DFT results

Q: What does r2SCAN meta-GGA give for MgTi$_5$Sb$_2$O$_{16}$ [Cmmm, #65]?
A: The calculated density is 4.91 g/cm^3 and the atomization energy per atom is 5.94 eV atom⁻¹.